Relaxed structures from a DFT study of Y on Hf's site next to interstitial H in HfO2 (Pca21)

They can include metastable forms, forms that only their symmetry keeps from distorting, and reference structures, such as a clean host or a free molecule. Many lattices were held, and may come from another functional. Learned potentials proposed many of the starting structures, and made any amorphous part.

A supercell with the defect (1 H, 31 Hf, 64 O and 1 Y atoms, charge +1, net moment 1 μB), relaxed in r2SCAN:
97
Lattice="10.4922 0 0 0 5.0301 10.1176 5.2461 -10.0602 0" pbc="T T T"
Hf 10.652 -8.89 0.022
Hf 8.047 -6.212 0.012
Hf 5.421 -3.861 0.002
Hf 10.647 -3.859 0.01
Hf 2.8 -1.177 0.02
Hf 8.036 -1.186 0.017
O 11.871 -5.253 1.214
O 4.015 -4.847 1.246
O 9.25 0.21 1.248
O 6.639 -5.237 1.262
O 9.267 -4.833 1.262
O 1.395 -0.188 1.251
O 6.632 -0.214 1.273
O 4.019 0.179 1.279
O 5.937 -7.898 1.822
O 8.575 -7.203 1.805
O 13.808 -7.17 1.84
O 5.931 -2.884 1.833
O 3.328 -2.17 1.838
O 8.568 -2.166 1.812
O 11.172 -7.913 1.851
O 11.199 -2.885 1.863
Hf 12.952 -3.93 2.413
Hf 5.079 -6.201 2.536
Hf 10.323 -6.201 2.547
Hf 7.692 -3.874 2.52
Hf 5.086 -1.177 2.537
Hf 10.307 -1.15 2.507
Hf 2.45 1.176 2.502
Hf 7.692 1.178 2.511
O 11.799 -5.265 3.73
O 6.451 -5.222 3.793
O 9.011 -4.918 3.752
O 3.846 -4.764 3.796
O 1.271 -0.217 3.781
O 6.5 -0.201 3.793
O 3.892 0.262 3.782
O 9.12 0.284 3.77
O 9.793 -2.02 4.294
O 1.922 2.143 4.339
O 9.815 -7.173 4.391
O 15.054 -7.144 4.376
O 7.194 -2.868 4.356
O 12.557 -2.861 4.37
O 4.556 -2.114 4.41
O 7.189 2.145 4.374
H 13.261 -3.405 4.761
Hf 13.277 -6.197 5.049
Hf 8.064 -1.135 5.02
Hf 2.835 -0.998 5.045
Hf 10.659 1.186 5.044
Hf 8.02 -6.225 5.072
Y 10.557 -3.863 5.063
Hf 5.453 -3.849 5.05
Hf 5.454 1.188 5.059
O 6.611 -5.227 6.319
O 14.498 -4.801 6.315
O 6.663 -0.207 6.336
O 11.894 -0.168 6.318
O 4.031 0.186 6.325
O 9.255 0.215 6.314
O 11.899 -5.257 6.366
O 9.183 -4.906 6.396
O 3.262 -2.205 6.847
O 8.649 -2.227 6.832
O 5.936 -2.852 6.894
O 5.936 2.139 6.901
O 0.686 2.157 6.889
O 3.312 2.826 6.891
O 8.561 2.883 6.892
O 11.319 -2.766 6.998
Hf 10.302 -6.223 7.601
Hf 15.558 -6.205 7.578
Hf 12.948 -3.956 7.645
Hf 7.693 -3.899 7.603
Hf 5.102 -1.14 7.608
Hf 10.297 -1.099 7.61
Hf 2.438 1.179 7.623
Hf 7.693 1.188 7.587
O 6.475 -5.24 8.846
O 3.847 0.178 8.845
O 11.702 -5.243 8.873
O 14.355 -4.861 8.862
O 9.093 -4.834 8.884
O 6.469 -0.201 8.854
O 11.711 -0.199 8.851
O 9.083 0.199 8.853
O 7.173 -2.871 9.409
O 4.548 -2.176 9.386
O 9.8 -2.157 9.403
O 1.926 2.143 9.449
O 7.167 2.149 9.423
O 4.539 2.855 9.416
O 9.796 2.866 9.416
O 12.446 -2.926 9.483
Hf 5.422 -3.867 10.111
Hf 13.288 -1.207 10.106

A supercell with the defect (1 H, 31 Hf, 64 O and 1 Y atoms, charge +1, net moment 1 μB), relaxed in HSE06:
97
Lattice="10.4922 0 0 0 5.0301 10.1176 5.2461 -10.0602 0" pbc="T T T"
Hf 5.426 -8.896 0.001
Hf 10.653 -8.889 0.031
Hf 8.049 -6.218 0.021
Hf 5.418 -3.856 0.012
Hf 10.65 -3.853 0.022
Hf 2.803 -1.177 0.025
Hf 8.037 -1.197 0.032
O 11.887 -5.245 1.214
O 6.651 -5.228 1.264
O 4.026 -4.859 1.254
O 9.28 -4.848 1.267
O 1.409 -0.177 1.255
O 6.645 -0.206 1.28
O 4.031 0.166 1.285
O 9.264 0.197 1.257
O 5.947 -7.887 1.809
O 11.182 -7.906 1.842
O 8.586 -7.217 1.79
O 13.819 -7.183 1.827
O 5.941 -2.874 1.823
O 11.211 -2.876 1.85
O 3.339 -2.184 1.821
O 8.579 -2.182 1.801
Hf 12.957 -3.931 2.415
Hf 5.08 -6.206 2.545
Hf 7.69 -3.875 2.53
Hf 5.085 -1.184 2.549
Hf 10.308 -1.155 2.515
Hf 2.452 1.18 2.509
Hf 7.694 1.179 2.521
Hf 10.325 -6.209 2.555
O 11.788 -5.259 3.731
O 6.44 -5.21 3.796
O 9.006 -4.926 3.758
O 3.831 -4.771 3.806
O 1.26 -0.206 3.785
O 6.49 -0.195 3.8
O 3.879 0.253 3.789
O 9.111 0.271 3.779
O 7.156 -7.902 4.324
O 7.185 -2.859 4.347
O 12.546 -2.855 4.349
O 9.783 -2.036 4.278
O 9.805 -7.186 4.377
O 15.04 -7.151 4.364
O 4.544 -2.122 4.404
O 7.178 2.155 4.365
H 13.244 -3.394 4.748
Hf 8.068 -1.144 5.034
Hf 10.658 1.194 5.048
Hf 8.02 -6.229 5.081
Hf 13.274 -6.199 5.057
Y 10.554 -3.869 5.058
Hf 5.452 -3.841 5.064
Hf 2.822 -1.001 5.053
Hf 5.452 1.186 5.066
O 6.628 -5.213 6.323
O 14.513 -4.815 6.328
O 6.674 -0.195 6.342
O 11.893 -0.141 6.316
O 4.041 0.156 6.329
O 9.26 0.218 6.321
O 11.907 -5.237 6.371
O 9.198 -4.914 6.4
O 3.176 -2.216 6.832
O 8.685 -2.237 6.816
O 5.937 -2.843 6.886
O 0.695 2.175 6.875
O 5.942 2.151 6.887
O 3.323 2.811 6.875
O 8.566 2.879 6.886
O 11.389 -2.723 6.971
Hf 10.3 -6.226 7.608
Hf 15.567 -6.208 7.588
Hf 7.698 -3.88 7.603
Hf 5.111 -1.145 7.622
Hf 10.282 -1.079 7.621
Hf 2.437 1.182 7.633
Hf 7.689 1.199 7.592
Hf 12.969 -3.975 7.664
O 6.468 -5.225 8.849
O 11.692 -5.235 8.876
O 14.352 -4.881 8.878
O 9.083 -4.84 8.887
O 6.452 -0.191 8.856
O 11.696 -0.184 8.854
O 3.834 0.165 8.85
O 9.069 0.189 8.856
O 7.164 -2.856 9.396
O 4.532 -2.197 9.363
O 9.795 -2.17 9.383
O 1.918 2.156 9.435
O 7.157 2.157 9.414
O 4.53 2.844 9.403
O 9.789 2.85 9.405
O 12.436 -2.924 9.478
Hf 13.286 -1.217 10.11

A supercell with the defect (1 H, 31 Hf, 64 O and 1 Y atoms, charge +1, net moment 1 μB), relaxed in PBEsol:
97
Lattice="10.4922 0 0 0 5.0301 10.1176 5.2461 -10.0602 0" pbc="T T T"
Hf 10.654 -8.896 0.011
Hf 8.044 -6.207 0.006
Hf 2.801 -1.175 0.011
O 11.863 -5.254 1.215
O 6.635 -5.238 1.27
O 4.013 -4.843 1.252
O 9.264 -4.828 1.268
O 1.392 -0.193 1.259
O 6.631 -0.213 1.275
O 4.015 0.182 1.283
O 9.247 0.214 1.25
O 5.934 -7.901 1.826
O 11.168 -7.913 1.85
O 8.567 -7.201 1.814
O 13.805 -7.166 1.84
O 5.932 -2.88 1.825
O 3.327 -2.174 1.83
O 8.568 -2.165 1.802
O 11.198 -2.88 1.855
Hf 12.941 -3.934 2.411
Hf 5.077 -6.198 2.537
Hf 10.317 -6.193 2.547
Hf 7.692 -3.876 2.521
Hf 5.083 -1.172 2.536
Hf 10.303 -1.144 2.508
Hf 2.448 1.165 2.509
Hf 7.687 1.175 2.509
O 11.795 -5.262 3.734
O 6.45 -5.222 3.8
O 9.012 -4.914 3.76
O 3.841 -4.758 3.802
O 1.268 -0.223 3.793
O 6.499 -0.199 3.794
O 3.891 0.255 3.791
O 9.118 0.281 3.774
O 7.194 -2.867 4.348
O 9.79 -2.03 4.293
O 1.921 2.14 4.341
O 9.813 -7.173 4.388
O 15.053 -7.148 4.372
O 12.568 -2.872 4.383
O 4.566 -2.115 4.395
O 7.188 2.149 4.366
H 13.31 -3.434 4.718
Hf 8.063 -1.137 5.027
Hf 10.658 1.176 5.047
Hf 8.021 -6.223 5.073
Hf 13.276 -6.191 5.05
Y 10.566 -3.862 5.085
Hf 5.457 -3.846 5.056
Hf 2.848 -1.014 5.077
Hf 5.454 1.186 5.056
O 6.611 -5.233 6.325
O 14.497 -4.798 6.312
O 6.648 -0.204 6.333
O 11.888 -0.175 6.328
O 4.029 0.215 6.331
O 9.258 0.205 6.319
O 11.912 -5.261 6.369
O 9.179 -4.91 6.396
O 8.603 -2.204 6.835
O 5.962 -2.867 6.893
O 3.326 -2.161 6.867
O 5.944 2.147 6.896
O 0.689 2.164 6.885
O 3.315 2.829 6.895
O 8.569 2.87 6.883
O 11.239 -2.834 7.024
Hf 10.316 -6.208 7.6
Hf 15.55 -6.185 7.572
Hf 7.699 -3.894 7.597
Hf 12.935 -3.879 7.617
Hf 5.085 -1.162 7.587
Hf 10.31 -1.15 7.6
Hf 2.438 1.17 7.619
Hf 7.695 1.166 7.585
O 6.477 -5.244 8.852
O 11.712 -5.237 8.877
O 9.099 -4.833 8.889
O 14.352 -4.842 8.854
O 6.478 -0.207 8.859
O 11.713 -0.205 8.853
O 3.855 0.186 8.851
O 9.088 0.198 8.858
O 7.176 -2.879 9.418
O 4.555 -2.17 9.399
O 9.793 -2.155 9.421
O 1.924 2.14 9.448
O 7.167 2.153 9.414
O 4.541 2.856 9.414
O 9.792 2.871 9.406
O 12.444 -2.913 9.482
Hf 5.422 -3.872 10.105
Hf 13.294 -1.192 10.1
Hf 5.426 1.162 10.107
Hf 10.642 1.163 10.109
Hf 8.036 3.862 10.112

A supercell with the defect (1 H, 31 Hf, 64 O and 1 Y atoms, charge +1, net moment 1 μB), relaxed in RPBE:
97
Lattice="10.4922 0 0 0 5.0301 10.1176 5.2461 -10.0602 0" pbc="T T T"
Hf 10.654 -8.897 0
Hf 2.802 -1.174 0
O 11.85 -5.269 1.208
O 4.001 -4.831 1.236
O 1.378 -0.209 1.246
O 9.234 0.226 1.238
O 6.621 -5.253 1.257
O 9.249 -4.813 1.254
O 6.616 -0.227 1.261
O 4.001 0.196 1.268
O 5.917 -7.92 1.845
O 8.552 -7.182 1.835
O 5.912 -2.901 1.849
O 8.549 -2.144 1.83
O 11.15 -7.93 1.87
O 13.788 -7.149 1.86
O 11.177 -2.9 1.881
O 3.307 -2.153 1.855
Hf 12.943 -3.932 2.406
Hf 5.076 -6.195 2.528
Hf 10.319 -6.189 2.538
Hf 7.692 -3.878 2.51
Hf 5.082 -1.17 2.526
Hf 10.305 -1.145 2.501
Hf 2.447 1.163 2.499
Hf 7.688 1.171 2.498
O 11.807 -5.271 3.726
O 9.026 -4.9 3.747
O 6.467 -5.237 3.788
O 3.859 -4.752 3.782
O 1.283 -0.235 3.778
O 6.512 -0.212 3.78
O 3.905 0.27 3.777
O 9.131 0.294 3.759
O 9.816 -2.006 4.325
O 9.833 -7.151 4.412
O 15.073 -7.131 4.395
O 7.215 -2.886 4.37
O 12.575 -2.882 4.402
O 4.581 -2.099 4.416
O 1.942 2.12 4.364
O 7.207 2.13 4.385
H 13.297 -3.438 4.757
Hf 13.278 -6.192 5.041
Hf 5.457 -3.849 5.044
Hf 8.062 -1.134 5.018
Hf 5.455 1.186 5.047
Hf 10.658 1.174 5.039
Hf 8.022 -6.219 5.062
Y 10.566 -3.863 5.068
Hf 2.849 -1.008 5.064
O 6.596 -5.249 6.312
O 14.481 -4.78 6.297
O 6.634 -0.219 6.32
O 11.873 -0.194 6.316
O 4.014 0.234 6.32
O 9.242 0.221 6.307
O 11.897 -5.272 6.353
O 9.169 -4.891 6.378
O 5.942 -2.885 6.912
O 8.584 -2.184 6.86
O 3.304 -2.143 6.887
O 5.927 2.129 6.918
O 11.163 2.141 6.912
O 3.295 2.853 6.921
O 8.551 2.891 6.906
O 11.214 -2.857 7.042
Hf 10.315 -6.204 7.587
Hf 15.55 -6.186 7.563
Hf 7.697 -3.896 7.589
Hf 12.934 -3.886 7.61
Hf 5.085 -1.159 7.578
Hf 10.311 -1.146 7.589
Hf 2.439 1.169 7.61
Hf 7.696 1.165 7.576
O 6.492 -5.261 8.84
O 14.367 -4.829 8.84
O 6.493 -0.222 8.845
O 11.73 -0.222 8.842
O 3.871 0.2 8.837
O 9.105 0.212 8.844
O 11.727 -5.253 8.863
O 9.114 -4.819 8.872
O 7.193 -2.897 9.438
O 4.572 -2.153 9.418
O 9.811 -2.136 9.443
O 7.189 2.132 9.439
O 4.561 2.876 9.436
O 9.813 2.89 9.432
O 12.462 -2.931 9.502
O 1.945 2.118 9.473
Hf 5.422 -3.875 10.096
Hf 8.045 -1.174 10.114
Hf 13.293 -1.189 10.09
Hf 5.427 1.16 10.097
Hf 10.644 1.162 10.102
Hf 8.037 3.862 10.105
